Simulation summary

We ran r²SCAN+rVV10 on a neutral missing Cd atom in Ag2CdSnTe4 (space group #121) and found that its change of the net moment by a vacancy is 0.00 μB.